Q: What does vdW-DF2 give for SiHCl3 adsorbed on bare Pt(111) (coverage 0.94 per nm², intact) (remark: the same calculation in r2SCAN+rVV10 missed its lab check; at best metastable, as a reacted form is lower in r2SCAN+rVV10)?
A: The adsorption energy (negative if bound) is -0.46 eV.

Task: estimate the PBE0-D3(BJ)//ωB97X-D3(BJ) result for the product complex for the gas-phase ligand-exchange reaction HfHCl3 + SiH4 → HfH2Cl2 + SiH3Cl (multiplicity: singlet) (remark: not checked against measurements).
Answer: enthalpy at 298 K relative to the separated reactants 91.2 kJ/mol

Task: estimate the LC-ωPBE-D3(BJ)/SMD//B3LYP-D4 result for SiCN etching by aqueous HF2⁻ plus NH4⁺ (cluster Si(CH3)(NH2)2-NHSiH3, Si-N bond broken) (with 3 extra water molecules treated explicitly, 1 mol L⁻¹ preassembled etchant, via an associative pathway) (remark: this method missed its lab check).
Answer: Gibbs energy of the reactant complex relative to the separated reactants (25 °C) 0.1 kJ/mol, Gibbs energy of the first transition state relative to the separated reactants (Si-F forms, 25 °C) 26.2 kJ/mol, Gibbs energy of the first intermediate relative to the separated reactants (adduct, 25 °C) -32.0 kJ/mol, Gibbs energy of the second transition state relative to the separated reactants (H transfer, 25 °C) -19.8 kJ/mol, Gibbs energy of the second intermediate relative to the separated reactants (adduct, 25 °C) -23.9 kJ/mol and Gibbs energy of the third transition state relative to the separated reactants (Si-F forms, 25 °C) 0.7 kJ/mol

Q: What does a mean-field microkinetic model on RPBE//rev-vdW-DF2 (worse than guessing on published processes) give for thermal ALD of CoSi2 with CoCp(CO)2 as the cobalt precursor, followed by Si2Cl6 and finally H2, on the Co/Si termination of CoSi2(110) (doses: 10 Pa for 2 s then 100 Pa for 10 s then 100 Pa for 10 s, with 5 s purges) (remark: this model missed its lab check; the precursor already loosens a ligand as it lands; the model has no sink for the precursor's carbon, so any that stays limits growth; no growth of CoSi2; that may be false, as this functional puts deposition too far uphill)?
A: The net Co growth per cycle (100 °C) is 0.00 atoms/nm² and the net Si growth per cycle (100 °C) is 0.00 atoms/nm².

Q: What does r²SCAN give for Mg on Si's site next to interstitial F in 4H-SiC (P63mc) (4H polytype, charge +1, C1 but nearly Cs symmetry, local vibrational mode: the 4th highest of 5, in a phonon gap) (remark: the ground state's spin is unsure)?
A: The share of the mode's kinetic energy (on a Si 2.57 Å from the defect's Mg) is 0.02 and the angle of the motion from the c axis (for the defect's Mg) is 15 degrees.

Q: What does DD-PBE0 on HSE06 geometries give for the F(O)–La(Hf) pair in monoclinic HfO2 (#14) (charge +1, spin 1/2, on the O site with 3 Hf at a mean 2.08 Å, about C1 symmetry, nucleus: Hf with 7 O at 2.01 to 2.32 Å, 2.11 Å from the atom with the most spin) (remark: the isotropic part lacks core polarization)?
A: The isotropic ¹⁷⁷Hf hyperfine coupling a is -23.4 MHz and the axial ¹⁷⁷Hf hyperfine coupling b (A∥ = a + 2b) is 1.21 MHz.

Q: What does PBE0-D3(BJ)/SMD//B3LYP-D4 with no outer waters give for [V(H2O)6]^3+ + C2H6O7P2^2- = [V(C2H6O7P2)(H2O)4]^+ + 2 H2O (aqueous) (ligand, in any protonation state: 1-hydroxyethane-1,1-diphosphonate) (remark: the same calculation in ωB97M-V/SMD missed its lab check; the method's mean absolute error on like measurements is 10.0 log units)?
A: The log10 of the binding constant at 25 °C is 27.1.

Q: What does HSE06 on r²SCAN geometries give for an O atom (bonded to 1 In and 2 Ga; to 1 In and 3 Ga without the defect; 3.11 Å from the defect) at an O vacancy (charge 0; the missing O was bonded to 1 In, 1 Ga and 1 Zn; nearest metals In at 1.8 Å, Ga at 2.0 Å, Zn at 2.2 Å, In at 3.3 Å and In at 3.5 Å) in amorphous In-Ga-Zn-O (In:Ga:Zn = 2:3:1) (remark: such values missed their lab check; a learned potential made the glass; includes a lasting rearrangement of the glass)?
A: The quadrupole coupling C_Q of ¹⁷O is 5.76 MHz.

Q: What does PBEsol give for the band of the bend of OH bonded to Ti (mixed with the Ti-O stretch of OH bonded to Ti; the 2nd highest in wavenumber of 4 such; 2 modes per cell) on hydroxylated anatase TiO2(001), with 4.7 terminal OH per nm² (1.3 nm² cell) (remark: not checked against measurements; the real surface's full reconstruction is left out)?
A: The infrared intensity (per cell, field normal to the surface) is 29 km/mol.

Q: What does r²SCAN ΔSCF on r²SCAN+rVV10 geometries give for a C atom (in C8H24N4Ta; bonded to 3 H and N; one of 8 alike) of the adsorbed product of the step Ta(NMe2)5 → Ta(NMe2)4* + NMe2* on Ge(100)-p(2×2) (clean, buckled dimers) (surface coverage 0.78 nm⁻²) (remark: its lab check passed, but had no case like this; the product may have lower forms)?
A: The core-level C 1s binding energy (from the vacuum level of the adsorbate-free surface, calibrated to one measured line) is 290.82 eV.

Task: estimate the HSE06 ΔSCF on r²SCAN+rVV10 geometries result for an Al atom (in C4H10AlO; bonded to C and O, and to 3 O of the surface) of reacted AlMe2(OiPr) (split into C4H10AlO (on Ga and O) and CH3 (on Ga)) on bare β-Ga2O3 (010) surface (surface coverage 0.73 nm⁻²) (remark: not checked against measurements; the surface is metastable, as it has a lower form; other products may be lower).
Answer: core-level Al 2p3/2 binding-energy shift (relative to Al bonded to O and 2 C in gaseous AlMe2(OiPr)) -0.43 eV

Task: estimate the TASK on r²SCAN geometries result for 3C-SiC:Mg (F-43m, 1.56% of C sites, [Mg] = 7.6×10²⁰ cm⁻³) (periodic impurity array (q = 0), undoped r2SCAN latt. params., site sym. 3m, w/o SOC) (remark: not checked against measurements; another form is close in energy, and other methods may prefer it).
Answer: shift of the valence band edge on doping (aligned at the host's cores) -0.073 eV, spectral weight kept by the valence band edge 87 %, share of the valence band edge on Mg 0.1 %, shift of the conduction band edge on doping (aligned at the host's cores) 0.007 eV, spectral weight kept by the conduction band edge 89 % and share of the conduction band edge on Mg 1.8 %

Q: What does r²SCAN+rVV10 give for the reaction SiH3(NiPr2) → SiH3* + NiPr2* (dissociative adsorption) on adsorbate-free Ta(110) (in-plane supercell area 1.23 nm²)?
A: The Si-N distance at the transition state (a bond that the reaction breaks) is 2.41 Å and the lower bound on the transition state's imaginary frequency is 120 cm-1.

Q: What does DD-RSH-CAM give for a Ru(Ga) center in ordered Ga0.75Al0.25P (#215) (chemically ordered alloy)?
A: The distance from the Ru atom to its nearest neighbour, P (charge +1) is 2.26 Å, the displacement of the Ru atom from the lattice site (charge +1) is 0.01 Å, the distance from the Ru atom to its nearest neighbour, P (charge 0) is 2.28 Å, the displacement of the Ru atom from the lattice site (charge 0) is 0.11 Å, the distance from the Ru atom to its nearest neighbour, P (charge -1) is 2.31 Å and the displacement of the Ru atom from the lattice site (charge -1) is 0.00 Å.

Q: What does r²SCAN+rVV10 give for the band of the Si-O stretch of OH bonded to Si (the higher in wavenumber of 2 such; one mode per cell) at the reacting site before the step Al-O-H* + Hf(NMe2)4 → Al-O-Hf(NMe2)3* + HNMe2 (earlier: AlMe3 monomer binds at O-H and loses Me as CH4, then H2O replaces the grafted group's Me with OH, releasing CH4 (twice)) on Q³ α-cristobalite SiO2(101) surface (4.9 SiOH nm⁻²) (1.6 nm² per periodic cell) (remark: such values missed their lab check in r2SCAN+rVV10)?
A: The harmonic wavenumber is 973 cm-1 and the harmonic wavenumber with D in place of H is 972 cm-1.

Task: estimate the r²SCAN+rVV10//rev-vdW-DF2 result for the reaction SiH2I2* → SiH2I* + I* on Ni/Si-terminated NiSi(111) precovered with 5.2 I per nm² (1.16 nm² cell) (remark: the same calculation in rev-vdW-DF2 missed its lab check on clean surfaces' barriers; the layer rearranges into a higher form than its reference, and a lower one may exist; an adsorbed state may be short-lived; the surface itself rearranges).
Answer: reverse activation barrier from the separately adsorbed products 1.50 eV

Task: estimate the r²SCAN result for a Zn atom (bonded to 4 O; 2.03 Å from the defect) at an O vacancy (charge +2; the missing O was bonded to 1 In and 2 Zn; nearest metals Zn at 2.0 Å, Zn at 2.1 Å, In at 2.3 Å, Zn at 3.2 Å and In at 3.6 Å) in amorphous In-Zn-O with In:Zn = 5:1 (remark: not checked against measurements; a learned potential made the glass; without the cell's charged background, about 0.2 eV higher per unit of positive charge; with the core hole its sign may differ).
Answer: initial-state Zn 1s binding-energy shift (relative to its element's mean in the defect-free film) 0.30 eV and initial-state Zn 1s binding-energy shift (relative to the same atom without the defect) 0.41 eV

Task: estimate the PBE0-D3(BJ)//ωB97X-D3(BJ) result for the gas-phase oxidative addition RhCl3 + H2O → RhH(OH)Cl3 (remark: the same calculation in ωB97M-V missed its lab check on activation energies; a ground state's spin is unsure).
Answer: activation enthalpy at 298 K (from separated reactants, triplet path) 108.7 kJ/mol

Task: estimate the DD-RSH-CAM result for a Mo(Ba) center in rhombohedral BaTiO3 (#160) (remark: less sure for a partly filled d or f shell).
Answer: transition level above valence band (+4/+3) 2.33 eV and transition level below conduction band (+4/+3) 2.86 eV

Q: What does HSE06 + transition-state theory with r²SCAN prefactors give for an O vacancy capturing one H in amorphous Sn-Zn-O (Sn:Zn = 1:1) (averaged over sites) (remark: a learned potential made the glass; not checked against measurements; in r2SCAN it would probably ionise first at some sites)?
A: The log10 of the lowest-barrier hop's rate per second (charge +1, from H on metal to a hydroxyl, at 100 °C) is 1.7, the log10 of the lowest-barrier hop's rate per second (charge +1, from H on metal to a hydroxyl, at 250 °C) is 5.0 and the log10 of the lowest-barrier hop's rate per second (charge +1, from H on metal to a hydroxyl, at 400 °C) is 6.9.

Q: What does PBEsol ΔSCF on r²SCAN+rVV10 geometries give for an N atom (in NH; bonded to H, and to 3 Ir of the surface) of the adsorbed product of the step NH2* → NH* + H* (earlier: NH2 is adsorbed alone) on adsorbate-free Ir(111) (surface coverage 0.98 nm⁻²) (remark: the product may have lower forms)?
A: The core-level N 1s binding energy (from the Fermi level, calibrated to one measured line) is 398.40 eV.

Task: estimate the r²SCAN result for a Ga atom (bonded to 4 O; 2.87 Å from the defect) at an O vacancy (charge +2; the missing O was bonded to 3 Ga; nearest metals Ga at 2.2 Å, Ga at 2.2 Å, Ga at 2.8 Å, Ga at 2.9 Å and Ga at 3.5 Å) in amorphous In-Ga-O with In:Ga = 1:1 (remark: not checked against measurements; a learned potential made the glass; without the cell's charged background, about 0.2 eV higher per unit of positive charge; with the core hole its sign may differ).
Answer: initial-state Ga 1s binding-energy shift (relative to its element's mean in the defect-free film) 0.03 eV and initial-state Ga 1s binding-energy shift (relative to the same atom without the defect) -0.07 eV

Q: What does r²SCAN give for an ordered alloy with Sb substituting for 1 of 16 Mo atoms in Mo (#229) (Mo15Sb (Pm-3m), neutral cell, [100] uniaxial tension with lateral and shear stresses relaxed) (remark: not checked against measurements; earlier instabilities weren't tested)?
A: The ideal tensile strength (first peak of the true stress) is 24.1 GPa, the engineering tensile strain at the peak stress is 13.7 % and the change in the ideal tensile strength from the pure host's is -23.7 %.

Q: What does rev-vdW-DF2 give for Al(CH3) on Al-terminated ZrAl3(110) with the ZrAl₃-type (D0₂₃) structure?
A: The net Bader charge on the adsorbate is 0.16 e, the work function change on adsorption (one adsorbate per 1.47 nm²) is -0.05 eV and the highest harmonic wavenumber of the adsorbate is 3022 cm-1.